TASK gives gallium on the aluminum site near the Al2O3/Al0.25Ga0.75N(0001) interface (depth 4.8 Å in a-Al2O3 from interface 1 with the Ga face (0001) of Al0.25Ga0.75N, site with 4 O neighbours) (remark: one site in one model; the same calculation in HSE06 missed its lab check) a thermodynamic charge transition level ε(0/-2) referenced to the Al0.25Ga0.75N valence band maximum of 3.50 eV.

DFT-r2SCAN gives a gallium vacancy near the interface of Si3N4 with the two polar faces of Al0.25Ga0.75N (3.2 Å deep in Al0.25Ga0.75N, measured from interface 1 (metal-polar (0001) face of Al0.25Ga0.75N against Si3N4), 4 N neighbours) (remark: one site in one model; the same calculation in HSE06 missed its lab check) a thermodynamic charge transition level ε(0/-1) referenced to the Al0.25Ga0.75N valence band maximum of 1.12 eV, a thermodynamic charge transition level ε(-1/-2) referenced to the Al0.25Ga0.75N valence band maximum of 1.44 eV and a thermodynamic charge transition level ε(-2/-3) referenced to the Al0.25Ga0.75N valence band maximum of 1.90 eV.

HISS predicts that a Ga dangling bond (backed by three N) with the Ga replaced by Ge, near the interface of SiO2 on the polar faces of Al0.25Ga0.75N (0.6 Å from interface 1 on the Al0.25Ga0.75N side, metal-face Al0.25Ga0.75N(0001) in contact with SiO2) (remark: one site in one model; includes a wider rearrangement of the stack; the same calculation in HSE06 missed its lab check) has a thermodynamic charge transition level ε(+2/+1) referenced to the Al0.25Ga0.75N valence band maximum of 1.56 eV and a thermodynamic charge transition level ε(+1/0) referenced to the Al0.25Ga0.75N valence band maximum of 2.28 eV.